Simulation summary

Mn2(CO)10 adsorbed on α-cristobalite SiO2(101) with 4.9 single silanols per nm², coverage 0.61 per nm², intact by RPBE-D3//r2SCAN+rVV10 (remark: the same calculation in r2SCAN+rVV10 missed its lab check) → adsorption energy (negative if bound) -0.58 eV
WCl$_{5}$ on an amorphous HfO$_{2}$ film surface with [OH] = 6.7 nm⁻², molecularly adsorbed at 0.84 per nm² by ωB97M-V//r2SCAN+rVV10 (remark: not checked against measurements; one small patch, and a learned potential made the glass; a bond of the surface opens) → adsorption energy (negative if bound) -3.11 eV
HexSH adsorbed on Si(100)-(2×1), with one OH and one H on each dimer, and every OH on the same side of the row, molecularly adsorbed at 0.85 per nm² by ωB97M-V//r2SCAN+rVV10 (remark: not checked against measurements) → adsorption energy (negative if bound) -0.76 eV
Zr(NMe2)4 adsorbed on hydroxylated α-Al2O3(0001), with 15.3 bridging OH per nm², molecularly adsorbed at 0.73 per nm² by rev-vdW-DF2//r2SCAN+rVV10 (remark: not checked against measurements) → adsorption energy (negative if bound) -1.29 eV